First-principles data

Q: What does SevenNet-l3i5 (machine-learned potential) give for trigonal Sr3Fe2PbO9 (P-3m1)?
A: The atomic volume is 13.2 Å^3/atom.

Q: What does LDA give for a V_Sb^× center in orthorhombic Ga6PAs3Sb2 (C222) (24-site supercell, all Δμ = 0 relative to the elemental phases) (remark: doubtful: it includes the strain energy of another functional's geometry)?
A: The energy of formation is 3.00 eV.

Q: What does r²SCAN give for Pb substituting for Ga in LaGaAl (P63/mmc) (1 in 8)?
A: The unit-cell edge length a is 4.382 angstrom, the cell length c is 9.058 angstrom, the average bond length at the dopant site (3 nearest neighbors) is 2.683 angstrom and the relative change in volume per atom is 1.577 %.

Task: estimate the r²SCAN result for tetragonal Ti4CuBi2(101) (I4/mcm) (film thickness 8.7 Å).
Answer: work function Φ 3.81 eV

Q: What does HSEsol give for the (11-20) surface of YTlSeTe (P-6m2) (4.2 Å film)?
A: The calculated E_gap is 2.88 eV.

Q: What does TM give for a vanadium dopant on an iron site (next to 4 Al and 4 Fe) in D03-ordered triiron aluminide (1-in-24 replacement) (remark: doubtful)?
A: The near-Fermi-level density of states (DOS, window half-width ≈ 0.4 eV) is 0.945 states/eV per atom, the spin polarization P close to the Fermi level is -30.08 %, the total spin moment ms of the cell is 43.23 μ_B and the maximum local spin moment is 2.313 μ_B.

Task: estimate the r²SCAN result for the (010) surface of CuMoO4-III (P-1) (14.5 Å film) (remark: not the ground state).
Answer: surface energy per unit area 0.87 J/m^2

Q: What does r²SCAN give for orthorhombic La3RhO7 (Cmcm)?
A: The total magnetic moment per atom is 0.18 μB per atom.